| crystal | symmetry | system | functional | remark | result |
|---|---|---|---|---|---|
| the gas-phase ligand exchange Al(CH3CH(CH3)O)(CH3)2 + In(CH3)3 → Al(CH3)3 + In(CH3CH(CH3)O)(CH3)2 | - | - | ωB97X-D3(BJ) | - | Al-O distance (reacting bond in the first reactant) 1.70 Å; Al-O Mayer bond order (reacting bond in the first reactant) 1.14; Hirshfeld charge on the Al in the first reactant 0.61 e; In-C distance (reacting bond in the second reactant) 2.15 Å; In-C Mayer bond order (reacting bond in the second reactant) 1.03; Hirshfeld charge on the In in the second reactant 0.60 e |
| Cl on O's site in amorphous InGaZnO4 of low density (5.24 g/cm³) | - | at an O site originally bonded to Ga at 1.84 Å, Ga at 1.84 Å, Zn at 2.04 Å | HSE06 hybrid DFT | a learned potential made the glass; not checked against measurements; one site in one model | Fermi level, counted upwards from the conduction band minimum, at which the ion takes two electrons and parts into a neutral O vacancy and a distant ion (charge +1) 0.12 eV |
| gaseous SiH(OEt)2 | - | name: diethoxohydridosilicon | binary-encounter-Bethe (BEB) theory on G0W0 levels//ωB97X-D3(BJ) | not checked against measurements | electron energy at the peak of the ionization cross section 76 eV |
| wurtzite BeO | P6₃mc | F(O)–B(Be), defect charge -1, C1 point symmetry | RPBE at r²SCAN's lattice | - | mean distance from B to 2 O neighbours (for the defect's B) 1.541 Å; mean distance from F to 2 Be neighbours (for the defect's F) 1.588 Å |
| amorphous hydrogenated silicon with 10 at.% hydrogen content (simulated as H₁₂Si₁₀₈) | - | one CH4 molecule, at one cell's bottleneck, in a ring of 10 Si atoms, centred 2.05 Å from the nearest atom of the undisturbed glass, closest contact H to Si 1.78 Å | rev-vdW-DF2 on r²SCAN+rVV10 geometries | not checked against measurements; a learned potential made the glass; bonds of the glass change; a lower path may be missing | barrier to permeation (highest point of the easiest path through the glass, relative to the free gas) 4.75 eV; barrier to diffusion (highest point of the easiest path through the glass, relative to the lowest site) 4.92 eV |
| the reaction chd* → cyclo[CH2CHCHCHCHCH]* + H* on Mo(110) precovered with 2.3 (Cp) per nm² | - | 1.75 nm² cell, chd: 1,3-cyclohexadiene | r²SCAN+rVV10//rev-vdW-DF2 | the same calculation in rev-vdW-DF2 missed its lab check on clean surfaces' barriers; any barrier to entering the layer is left out | energy of the transition state relative to the gas-phase reactant -2.28 eV |
| Mo(C₆H₆)₂/Si₂H₆ thermal ALD of Mo₅Si₃ (Mo(C₆H₆)₂ dosed first) on Si-terminated Mo₅Si₃(110) | - | doses: 10 Pa for 2 s then 100 Pa for 10 s, with 5 s purges | a mean-field microkinetic model on r²SCAN+rVV10//rev-vdW-DF2 (worse than guessing on published processes) | this model missed its lab check; the model has no sink for the precursor's carbon, so any that stays limits growth; no growth of Mo5Si3; that may be false, as this functional puts deposition too far uphill; the lack of growth may be false, as a ligand can't leave in the model | net Mo growth per cycle (100 °C) 0.00 atoms/nm²; net Si growth per cycle (100 °C) 0.00 atoms/nm² |
| hydrogen interstitial (H_i) in the vicinity of the monolayer WS₂/a-HfO₂ interface | - | 6.0 Å from interface 1 in a-HfO₂, bonded to 1 O for q = +1 and to 2 Hf for q = -1 | HSE06+D3(BJ) | one site in one model; its depth differs with its charge | net spin moment (charge state +1) 0.00 μB; length of the H atom's shortest bond, to O (charge state +1) 0.980 Å; intrinsic atomic orbital (IAO) charge of the H atom (charge state +1) 0.38 e |
| HfF4(100) | - | ligand transfer F* + AlCl3 → Cl* + AlFCl2, which hands Cl to a top Hf atom (originally bonded to 6 F), 1.52 nm² cell | r²SCAN+rVV10 | - | Bader charge of the reacting Hf atom at the transition state 2.88 e; Bader charge of the reacting F atom at the transition state -0.76 e; Bader charge of the reacting Al atom at the transition state 2.51 e; Bader charge of the reacting Cl atom at the transition state -0.71 e |
| fluorinated monoclinic ZrO2(-111), with 18.0 F per nm² | - | reaction Zr(OCH3)2* + F* + CH3OH(g) → Zr(OCH3)3* + HF(g) at a top Zr atom (originally bonded to 6 F; already out on the surface, 6.4 Å from its lattice site), in a rebuilt form of the surface, 1.33 nm² cell | HSE06-D3(BJ)//r²SCAN+rVV10 | not checked against measurements; includes a rearrangement of the surface; the surface has many rebuilt forms, and lower ones may exist; the surface is metastable, as it has a lower form | reaction energy of the ligand's uptake 0.19 eV |
| otherwise uncovered (10-10) surface of GaN | - | reaction H2O(g) + C2H5* → OH* + C2H6(g) (exchange with a surface group; the molecule's H atom bonds to the surface group's C atom, and the rest of the molecule stays on the surface) at a surface Ga atom, H on an adjacent N, 1.32 nm² surface cell | r²SCAN+rVV10 | not checked against measurements | reaction energy (from the separated reactants to the separated products) -0.76 eV |
| the reaction Sc(Me-amd)Cp2* → Sc(Me-amd)(Cp)* + (Cp)* on Al/Sc-terminated Al3Sc(111) precovered with 2.0 (Cp) per nm² | - | 2.03 nm² cell, Me-amd: N,N'-dimethylacetamidinate | RPBE//rev-vdW-DF2 | the path may rise further; only an estimate, as no saddle converged; the reactant is unbound in this method, so this means little | activation barrier from the adsorbed reactant 1.30 eV |
| a shorted capacitor of polar (Pca21) ZrO2 (001) between W(110) electrodes | - | 8 cation planes thick, bcc W strained to fit the film, abrupt single-domain model, polarization counted from cubic fluorite, with 1/2 O removed and 1/2 F added for each outermost cation at its top interface, at the bottom electrode | PBEsol with a finer k-mesh on r²SCAN+rVV10 geometries | the same calculation in r2SCAN+rVV10 missed its lab check; includes any change in the interface's bonding | change in the electron barrier on polarization switching (pointing away from the electrode minus toward it) -0.34 eV |
| SiH₃CH₃* → CH₃* + SiH₃* on Mo₃Si(110) with Si termination and a CO precoverage of 3.0 per nm² | - | supercell area of 1.35 nm² | rev-vdW-DF2 | not checked against measurements | reaction energy (each species adsorbed separately) 0.09 eV |
| a-In-Zn-O (cation ratio In:Zn = 2:1) | - | In atom (bonded to 6 O; 2.49 Å from the defect) at interstitial H (charge -1; as a hydroxyl; nearest metals Zn at 2.5 Å, In at 2.5 Å, Zn at 2.5 Å, In at 2.9 Å and Zn at 3.1 Å) | r2SCAN meta-GGA | such values missed their lab check, which had only other elements; a learned potential made the glass; it may ionize in a larger cell; metals trap two of the electrons, and in HSE06 such forms are almost never as stable as charge +1 | quadrupole coupling C_Q of ¹¹⁵In -114 MHz; field-gradient asymmetry η 0.45 |
| aqueous conversion of [Ti(C6H4O2)(H2O)4]⁺ (octahedral, doublet, ligand bound by 2 phenolic O) to [Ti(C6H5O2)(OH)(H2O)3]⁺ (octahedral, doublet, ligand bound by 1 phenolic O and 1 phenolic OH, protonated at coordinated phenolic O) | - | balanced by liquid water; ligand, in any protonation state: catecholate | PBE0-D3(BJ)/SMD//B3LYP-D4 with no outer waters | not checked against measurements | standard Gibbs energy change at 25 °C 9.9 kJ/mol |
| aqueous Zr-O scission with H₂O₂ as the etching species (no O-O cleavage, Zr(OH)F₂-OZr(OH)₃ cluster for ZrO₂) | - | extra explicit waters: 3, etchant: 1 M, path: new group binds to the metal first | r²SCAN-D4/SMD//B3LYP-D4 | this method missed its lab check; the metal has fewer neighbors than in many solids, so may react far more easily than its film; the metal may hold too few waters; ωB97M-V's barriers on metals are below measured ones; forms with a further bridge, which can be much lower, were left out | Gibbs energy barrier at 25 °C (largest rise from the reactants or any minimum reached first) 57.5 kJ/mol; log10 of the Eyring rate per bond in s⁻¹ (25 °C, 1 mol/L of etchant) 2.7 |
| bare Ta(110) | - | Si atom (in ClH2Si; bonded to 2 H and Cl, and to 3 Ta of the surface) of the adsorbed product of the step SiH2Cl2 → SiH2Cl* + Cl*, coverage 0.81 per nm² | PBEsol ΔSCF on r²SCAN+rVV10 geometries | its lab check passed, but had no case like this; the product may have lower forms | core-level Si 2p3/2 binding energy (from the Fermi level, calibrated to one measured line) 100.16 eV |
| a-SiOCN containing 11 at.% H (Si₄₀O₄₀N₁₈C₁₀H₁₄ cell) | - | reaction Si-C + CH3OH → Si-OCH3 + H-C of one molecule with one Si-C bond, bond of 1.98 Å with low transition-state and product energies, the attacked Si with 2 O, 1 N, 1 C, the leaving C with 2 H, 2 Si at 97°, 109° and 140° to the bond | r²SCAN+rVV10 | this method missed its lab check on reaction energies; the glass is a bond-switching model | free energy of reaction (each gas at 1 bar, 25 °C) -2.66 eV; free energy of reaction (each gas at 1 bar, 400 °C) -2.05 eV; free energy of reaction (each gas at 1 bar, 900 °C) -1.28 eV |
| HfO2 | Pca21 | Sr on Hf's site next to Y on Hf's site, charge 0, spin 1/2, about C1 symmetry, nucleus: Y with 8 O at 2.10 to 2.53 Å, part of the defect, 4.34 Å from the atom with the most spin | r²SCAN on HSE06 geometries | a lower, rearranged state exists; the electron may be partly the host's own; the isotropic part lacks core polarization | isotropic ⁸⁹Y hyperfine coupling a -0.23 MHz; axial ⁸⁹Y hyperfine coupling b (A∥ = a + 2b) -0.45 MHz |
| polar-face SiO₂/4H-SiC structure with one Si atom near the interface replaced by C | - | at a depth of 1.4 Å in 4H-SiC, measured from interface 2 between its C face (000-1) and SiO₂ | TASK | one site in one model; shallow levels aren't counted; includes a wider rearrangement of the stack | stable charge with the Fermi level at the VBM of 4H-SiC 2 e; stable charge with the Fermi level at the CBM of 4H-SiC 0.00 e |
| the reaction Pt(CO)* → Pt* + CO* on Si-terminated PtSi(011) (axes b < a < c) precovered with 12.7 Pt per nm² | - | 1.58 nm² cell | r²SCAN+rVV10//rev-vdW-DF2 | the same calculation in rev-vdW-DF2 missed its lab check on clean surfaces' barriers; the surface itself rearranges; the layer rearranges into a lower form than its reference; the layer has a lower arrangement that the search missed; the barrier may be too high, as the path starts above the reactants' lowest state; counts from the reactant's rearranged layer; the top may be too high, as its layer is in a higher form than the reactant's; the layer is metastable | activation barrier from the adsorbed reactant 0.67 eV |
| SnF4(001) | - | reaction Sn(C2H5)3* + F* + Zn(C2H5)2(g) → Sn(C2H5)4* + ZnF(C2H5)(g) at a top Sn atom (originally bonded to 6 F), 1.65 nm² cell | RPBE//r²SCAN+rVV10 | not checked against measurements; a ligand is more a radical than an anion; a state is an ion pair, not a neutral adsorbed molecule; a state may be metastable; its electronic state is in doubt | reaction energy of the ligand's uptake 1.34 eV |
| amorphous In-Ga-Zn-O (In:Ga:Zn = 2:1:3) | - | In atom (bonded to 5 O at 2.05 to 2.27 Å), quenched structure 3, no defects | r²SCAN with semicore states | such values missed their lab check, which had only other elements; a learned potential made the glass | quadrupole coupling C_Q of ¹¹⁵In -148 MHz |
| the gas-phase oxidative addition RhCp + H2S → RhHCp(SH) | - | - | PW6B95-D3(BJ)//ωB97X-D3(BJ) | the same calculation in ωB97M-V missed its lab check on transition metals' reaction enthalpies | reaction enthalpy at 298 K -189.4 kJ/mol |
| pristine platinum (111) substrate | - | surface Pt atom (bonded to 9 Pt, and to N of the adsorbate; 0.2 Å above the adsorbate-free surface's top heavy atom; one of 2 alike) beside intact adsorbed Hf(NMe2)4, 0.94 nm⁻² coverage | RPBE ΔSCF on r²SCAN+rVV10 geometries | its lab check passed, but had no case like this | core-level Pt 4f7/2 binding energy (from the Fermi level, calibrated to one measured line) 71.51 eV; core-level Pt 4f7/2 binding-energy shift (relative to the substrate's own line) 0.45 eV |
| hydroxylated bixbyite In2O3(111), with 3.4 bridging OH per nm² | - | reaction O-H* + Ti(NMe2)4 → O-Ti(NMe2)3* + HNMe2 (first ligand exchange), 1.78 nm² cell | HSE06-D3(BJ)//r²SCAN+rVV10 | not checked against measurements | adsorption energy before reaction (negative if bound) -1.69 eV; reaction energy (from the separated reactants to the separated products, at the best site found) -2.26 eV |
| gaseous BMe2(NH2) | - | name: aminodimethylborane | G0W0@ωB97X-D3(BJ)//ωB97X-D3(BJ) | - | binding energy of occupied level 7 (counted from the highest, with levels of like energy grouped) 17.0 eV; binding energy of occupied level 8 (counted from the highest, with levels of like energy grouped) 17.2 eV |
| hydroxylated α-Al2O3(0001), with 15.3 bridging OH per nm² | - | band of the antisymmetric Mo-F stretch of F bonded to Mo (mixed with the bend of OH bonded to two Al; the higher in wavenumber of 2 such; 2 modes per cell) at the reacting site after the step O-H* + MoF6 → O-MoF5* + HF, 1.4 nm² cell | DFT (PBEsol) | not checked against measurements; the product may have lower forms; less sure, as it couples to atoms that were held; rough, from few k-points | infrared intensity (per cell, summed over both in-plane directions) 590 km/mol |
| zinc blende Si₀.₅Ge₀.₅ | F-43m | V(Ge)–Ga(Si), ordered alloy, total magnetic moment 1 μB for q = 0 and 2 μB for q = -1 | DD-r²SCAN + one-dimensional multiphonon theory with HSE06 coupling | the same atoms are lower as another defect; the spin is unsure; the carrier changes its orbital on the way; other routes probably dominate; such values missed their lab check badly, and real capture can be far faster | direct multiphonon capture cross-section at 300 K (electron capture at charge 0) 8.5e-23 cm² |
| gas-phase protolysis Ru(Me-amd)2(CO)2 + (CH3)3CNH2 → Ru((CH3)3CNH)(Me-amd)(CO)2 + HMe-amd | - | HMe-amd: N,N'-dimethylacetamidine, Me-amd: N,N'-dimethylacetamidinate | r²SCAN-D4//ωB97X-D3(BJ) (ωB97X-V for some structures) | the same calculation in ωB97M-V missed its lab check on transition metals' reaction enthalpies | reaction enthalpy at 298 K 93.9 kJ/mol |
| Ga-doped rutile TiO₂ with 1 Ga replacing Ti and 1 interstitial Li per 16 formula units | - | lowest-energy configuration found, relaxed at zero stress, space group Cm, ideal rutile axes a ≤ b, single domain, clamped, 0 K | r²SCAN+rVV10 with PBEsol's Born charges and ε∞ | this method missed its lab check; the rutile cell can't hold a distortion that may lower it; undoped rutile TiO2 comes out much too soft | permittivity between fields of ±1 MV/cm (along c) 137; polarization induced by 1 MV/cm (along c) 12.05 μC/cm²; energy density stored at 1 MV/cm (along c) 5.97 J/cm³ |